CsZnSnF5 (space group P-1) | r2SCAN meta-GGA | V/N: 18.5 Å³ per atom
cubic CdCu2Zr (space group Fm-3m), (111) slab | DFT (PBE) | surface energy per unit area: 1.52 J m-2
F–Si–Si–H surface dimer | VASP (PBE, half hole) | Si 2p binding energy shift of the right atom: 0.19 eV
IrB3S3 (space group Cmc21) | r2SCAN meta-GGA | incompressibility: 168 GPa
cubic RhAc (space group Fm-3m) | r2SCAN+rVV10 | E_f: -0.59 eV/atom
B19 IrMo (space group Pmma) | DFT (PBE) | total magnetic moment per atom: 0.00 Bohr magnetons per atom
tetragonal La2CaSe4 (space group I-42d) | r2SCAN meta-GGA | ρ_calc: 5.66 g/cm^3 | decomposition energy (negative if stable): 15 meV per atom | E_coh: 5.19 eV/atom
orthorhombic NbSBr (space group Imm2) | r2SCAN meta-GGA | total magnetic moment per atom: 0.00 Bohr magnetons per atom
monoclinic ZrAu2K2Te4 (space group C2) | r2SCAN+rVV10 | total magnetic moment per atom: 0.00 Bohr magnetons per atom
Ir(111) (ε = +1.8%, T = 180 °C) | RPBE harmonic vibrations | M–CO stretching frequency of atop CO: 519 cm-1 | ν_C–O (on-top CO): 2043 cm-1
orthorhombic ZnPdP (space group Pnma) | r2SCAN meta-GGA | E_f: -0.22 eV/atom
Si: the Si(001) surface with 1 C, 2 Ge and 1 H added, structure f62fe6 | Our DFT code (PBEsol) | E − E_initial: -1.61 eV
10 µm of 3C-C, doped to 1e16 cm⁻³ | VASP (mBJ) (remark: an upper limit) | common logarithm of the tunnelling current at the onset of breakdown: -20 A/cm²
phenacite (beryllium orthosilicate) | r2SCAN meta-GGA | electronic contribution to the dielectric constant from r2SCAN: 2.74
methyl dimethylthioborinate at a temperature of 450 °C | B3LYP-D3(BJ) | TS energy on the oxide surface: 0.42 eV | reaction energy ΔE on oxide: -0.55 eV
pyrochlore lead titanium oxide, (111) slab | r2SCAN+rVV10 (remark: perhaps lowered by a distortion) | surface energy per unit area: 0.61 J m-2
tetragonal MnClF (space group P4/mmm) | r2SCAN+rVV10 | V/N: 17.7 Å³ per atom
trigonal Mo6Zr2La (space group P-3m1) | DFT (PBE) | total magnetic moment per atom: 0.00 Bohr magnetons per atom
ErAlB4 (space group Cmmm), interstitial H | r2SCAN meta-GGA (remark: 4f moments left out) | Eb of one added H atom: -1.37 eV | relaxation volume of one H interstitial: 2.7 Å^3 | change in total magnetic moment of the cell on adding one H atom: 0.00 Bohr magnetons
GaAs:Be ([Be] = 10^20.5 cm⁻³, growth temperature 900 °C, anion share 0.7) | Our DFT code (r2SCAN) | log10 of the hole concentration in cm⁻³: 20.50 | acceptor ionisation energy: 0.0202 eV | log10 dopant solubility [cm^-3]: 20.64 | thermodynamic supersaturation: -0.0921 eV
monoclinic Ni6Ge6H (space group Cm), spin polarisation off | r2SCAN meta-GGA | ρ_calc: 7.76 g/cm^3 | E_coh: 4.27 eV/atom | D(EF): 0.319 per eV per atom
rhombohedral LiSiBO4 (space group R3) | DD-r2SCANH | offset of the lowest direct gap above the band gap computed with DD-r²SCANH: 0.14 eV
cubic Bi2Rh (space group Fm-3m) | DFT (PBE) | total magnetic moment per atom: 0.00 Bohr magnetons per atom
orthorhombic Al5CuNd3 (space group Amm2), spin polarisation off | r2SCAN meta-GGA | ρ_calc: 5.17 g/cm^3 | D(EF): 0.467 per eV per atom
SnS:Na ([Na] = 10^16 cm⁻³, growth temperature 500 °C, anion share 0) | Our DFT code (r2SCAN) | log10 of the hole concentration in cm⁻³: 19.34 | acceptor ionisation energy: 0.00141 eV | log10 of the compensating charge density in e/cm³: 14.7 | thermodynamic supersaturation: -0.883 eV
rhombohedral zinc fluorotitanate (space group R-3) | r2SCAN+rVV10 | total magnetic moment per atom: 0.00 Bohr magnetons per atom
Na-doped CuGaSe2 (10^16 cm⁻³) grown at 950 °C with an anion share of 1 and a Cu share of 1 | VASP (PBEsol) | thermodynamic supersaturation: -1.02 eV
tetragonal Pt3Ge (space group I4/mcm) | r2SCAN meta-GGA | total magnetic moment per atom: 0.00 Bohr magnetons per atom
Cs6Al4O9 (space group R-3m) | HSE06 hybrid DFT | theoretical Eg^dir: 4.31 eV
tetragonal neodymium oxytelluride (space group I4/mmm) | r2SCAN meta-GGA | E_f: -3.19 eV/atom
Ba3Ir2Ga (space group P63/mmc), (10-10) surface | RPBE | RPBE adsorption energy of H: -0.41 eV
MoS2:Nb ([Nb] = 10^20 cm⁻³, growth temperature 1100 °C, anion share 0.9) | Our DFT code (r2SCAN) | log10 of the hole concentration in cm⁻³: 20.00 | acceptor ionisation energy: 0.0980 eV | log10 dopant solubility [cm^-3]: 20.89 | thermodynamic supersaturation: -0.600 eV